DFT results

| Compound | Space group | Method | Remark | Result | observed |
|---|---|---|---|---|---|
| Si: the Si(001) surface with 1 B and 3 Ge added, and 1 Si removed, structure 13ce6b | - | Our DFT code (PBEsol) | - | energy relative to the starting structure -0.40 eV | - |
| CsPb5F11 | Cm | DFT-r2SCAN | - | enthalpy of formation -2.57 eV per atom | - |
| ordered Ba0.75Sr0.25O | Pm-3m | DFT-r2SCAN | - | net spin moment 0.00 Bohr magnetons per atom | - |
| Si with 2×10¹³ cm⁻³ Al at +0.315% strain | - | VASP (PBEsol) | - | dopant ionization energy 41.2 meV; RMS radius 2.64 nm | - |
| GaSb, doped with 10^19.6 cm⁻³ Zn, grown at 700 °C with anion share 0.05 | - | VASP (PBEsol) | - | log10 of the hole concentration in cm⁻³ 19.95; log10 of the compensating charge concentration in cm⁻³ 15.89; log₁₀ of the solubility C_sol in cm⁻³ 20.57; supersaturation expressed as a chemical potential difference -0.457 eV | - |
| 10^19.04 cm⁻³ Tl-doped SnSe from growth at 300 °C and anion share 1 | - | VASP (PBEsol) | - | log10 of the hole concentration in cm⁻³ 19.56; acceptor transition level relative to the VBM 0.00121 eV; supersaturation expressed as a chemical potential difference -0.454 eV | - |
| YRu2 | Fd-3m | DFT-PBE | - | net spin moment 0.00 Bohr magnetons per atom | - |
| negatively charged NV center in diamond at a strain of (−1.8%, −1.8%, −1.8%) and a ¹³C abundance of 3.55% | - | r2SCAN hyperfine tensors in a cluster-correlation expansion | - | FID time T2* 0.327 µs; Hahn-echo T2 0.267 ms | - |
| HO–Si(O)–O–Si–OH dimers at +1% strain | - | DFT-PBE | - | strain and steric energy 0.08 eV per dimer | - |
| Ag3VTe4 | P-43m | DFT-HSE06 | - | calculated min. direct gap 1.35 eV | - |
| 1T-lithium titanium disulfide | P-3m1 | r2SCAN+rVV10 | the magnetic order is undecided | maximum on-site magnetic moment 0.62 μ_B; μ0M 0.15 T; abs(P(EF)) 27 %; energy change from FM to the most stable non-FM ordering 3 meV per magnetic atom | - |
| SiH2Cl2 reacting at 150°C | - | Our DFT code (PBE-D3) | - | TS energy on the oxide surface 0.39 eV; reaction energy (oxide surface) -0.26 eV; base-10 logarithm of the selectivity for oxide -4.93; log10 of the exposure required to coat the hole, in Pa·s 1.70 | - |
| 10^18.5 cm⁻³ Be-doped GaAs from growth at 480 °C and anion share 0.8 | - | VASP (PBEsol with hybrid band edges) | - | log10 of the hole concentration in cm⁻³ 18.50; log10 of the compensating charge concentration in cm⁻³ 15.07; log₁₀ of the solubility C_sol in cm⁻³ 19.31; supersaturation expressed as a chemical potential difference -0.248 eV | - |
| monticellite (calcium magnesium orthosilicate) | - | an estimate of Eu²⁺'s light (r2SCAN+U ΔSCF and a learned potential's force constants) | - | estimated Eu²⁺ Stokes shift 0.48 eV; estimated FWHM of the Eu²⁺ emission band at 300 K 305 meV | - |
| elpasolite Cs2NaScBr6 | - | r2SCAN+rVV10 | - | cell volume per atom 33.1 Å3/atom | - |
| rhombohedral bismuth triiodide | - | HSE06+D3 | - | enthalpy of formation -0.47 eV per atom | formation enthalpy -150.7 kJ/mol, or -0.3905 eV/atom (298 K) |